- trigonal GeBiSb3Te7 (P3m1, #156), neutral Sb vacancy defect (VSb) (site 2 of 3), 36-site supercell, all Δμ = 0 relative to the elemental phases: DFT (PBE) (remark: doubtful: it includes the strain energy of another functional's geometry) formation energy 1.57 eV
- orthorhombic ordered Ga0.4Al0.6P0.4As0.6 (Imm2, #44): PET-OMat-S+D3(BJ) (machine-learned potential) volume 21.7 Å³/atom
- triclinic CdZnNbVO7 (P1, #1): DFT (PBE) hole mass (harmonic mean over directions) 2.539 m_e, shear modulus (Hill average) 27.51 GPa, Young's modulus (Hill average) 73.79 GPa, highest zone-centre vibration of the computed cell 909.1 cm⁻¹, Poisson's ratio (Hill average) 0.341, longitudinal speed of sound in a polycrystal 5.037 km/s
- rhombohedral Mg2AsCl (R3m, #160), (11-20) surface, 6.5 Å thin film: PET-MAD-S 1.6 (machine-learned potential) surface energy 0.36 J/m2
- rhombohedral ordered MgS0.5Se0.5 (R3m, #160), Br atom occupying a Se lattice site (BrSe) (site 1 of 2), on 1 of 8 sublattice sites: DFT (PBEsol) substitution energy 1.53 eV
- tetragonal ordered Hf0.2Ti0.8N (I4/m, #87), (001) surface, 6.5 Å thin film: DFT (PBEsol) work function 2.79 eV
- Sn2F3I (Cmcm), (110) surface, 8.1 Å film: DFT (PBEsol) mean distance to the nearest neighbour 2.332 Å, distance between the film's outermost nuclei 6.936 Å, shortest distance between two atoms 2.129 Å
- hexagonal zirconium(IV) sulfide (P63/mmc, #194), 2D sheet, 2-layer slab: PBE+D3(BJ) mean distance to the nearest neighbour 2.575 Å, height between the outermost atoms 9.183 Å, mean spacing of the layers 6.037 Å
- monoclinic ordered SnS0.25Se0.5Te0.25 (Pm, #6), 2D sheet, 1-layer-thick film: rev-vdW-DF2 mean distance to the nearest neighbour 2.755 Å, height between the outermost atoms 8.528 Å, lattice constant a 4.243 Å, lattice constant b 4.550 Å
- cubic CoCuAl (F-43m, #216), (110) surface, 5.8 Å thin film: DFT (PBEsol) (remark: doubtful) density of states within about 0.2 eV of the Fermi level 0.913 states/eV per atom, spin polarisation near the Fermi level -51.14 %, largest spin moment on one atom 1.306 μB
- hexagonal LuScOs4 (P63mc, #186): DFT (PBEsol) formation energy -0.35 eV/atom
- MgAl4 (P-1), (010) surface, 14.1 Å film: DFT (PBEsol) (remark: doubtful) density of states within about 0.2 eV of the Fermi level 0.374 states/eV per atom
- monoclinic Si2CGe (Cm, #8): DFT (PBE) density of states within about 0.2 eV of the Fermi level 0.127 states/eV per atom
- HfWN2 (P-6m2): DFT (PBEsol) density of states within about 0.4 eV of the Fermi level 0.301 states/eV per atom
- spinel CuRh2S4 (Fd-3m, #227): DFT (PBE) lattice constant a 9.870 Å, density 5.494 g/cm³, mean distance to the nearest neighbour 2.322 Å, mean distance from Cu to its 4 nearest neighbours 2.300 Å [experimental value: a = 9.72 Å (spinel), density = 5.48 g/cm³ (cuprorhodisite)]
- Ni2B (I4/mcm), (101) surface, 6.4 Å film: DFT (PBE) (remark: doubtful: it includes the strain energy of another functional's geometry) surface energy 2.43 J/m2
- rocksalt tin(II) selenide, Ag atom occupying a Sn lattice site (AgSn), on 1 of 16 sublattice sites: DFT (PBE) (remark: doubtful) substitution energy 0.72 eV
- HfZr3O8 (Immm), (010) surface, 6.9 Å film: r2SCAN meta-GGA surface energy 0.90 J/m2
- γ-indium(II) selenide, 2D sheet, 2-layer slab: HSE06@PBE theoretical smallest direct gap 1.696 eV [experimental value: bulk InSe (rhombohedral, R3m): smallest direct gap = 1.35 eV]
- hexagonal molybdenum monophosphide (P-6m2, #187): DFT (PBE) density of states within about 0.2 eV of the Fermi level 0.411 states/eV per atom, mean Fermi velocity 5.942 10⁵ m/s
- Zr2N (P42/mnm), neutral O interstitial, 24-atom cell, Zr-rich: DFT-LDA (remark: doubtful: it includes the strain energy of another functional's geometry) formation energy -5.21 eV
- monoclinic ordered Hf0.5Zr0.25Ti0.25N (C2/m, #12), (010) surface, 6.3 Å thin film: DFT (PBEsol) density of states within about 0.2 eV of the Fermi level 0.468 states/eV per atom
- tetragonal ordered Ga0.5Al0.5P (P-4m2, #115), neutral Al on the Ga site (AlGa), 32-site supercell, all Δμ = 0 relative to the elemental phases: DFT (PBE) formation energy -0.42 eV
- CrTaC2 (R-3m): DFT (PBE) magnetic moment 0.43 μB/atom
- cubic Li2AuGa (F-43m, #216), (110) surface, 8.7 Å thin film: DFT-LDA work function 3.89 eV
- orthorhombic SrMgO2 (Pnma, #62), (001) surface, 16.3 Å thin film: DFT (PBEsol) ionization potential 5.53 eV
- rhombohedral ordered Ba0.5Sr0.5F2 (R-3m, #166), (11-20) surface, 4.3 Å thin film: DFT-LDA ionization potential 6.94 eV
- rhombohedral ordered Ge0.4Si0.6 (R-3m, #166), neutral H interstitial (H_i), Si-rich limit, 30-atom supercell: SevenNet-l3i5 (machine-learned potential) formation energy 0.91 eV
- trigonal MgMnMo2N4 (P-3m1, #164): AM05 density of states within about 0.4 eV of the Fermi level 0.303 states/eV per atom, spin polarisation near the Fermi level 3.09 %, largest spin moment on one atom 1.890 μB
- alpha-tungsten diphosphide, (100) surface, 3.7 Å thin film: DFT (PBE) (remark: doubtful) density of states within about 0.2 eV of the Fermi level 0.426 states/eV per atom
- cubic CdH2 (Fm-3m, #225), (111) surface, 17.5 Å thin film: r2SCAN meta-GGA (remark: doubtful: the cells may differ in a second way, such as a distortion that only some of them made, so their differences needn't come from the stated change) work function 4.03 eV
- tetragonal AuCuAl4 (I422, #97), (100) surface, 12.3 Å thin film: DFT (PBEsol) surface energy 1.32 J/m2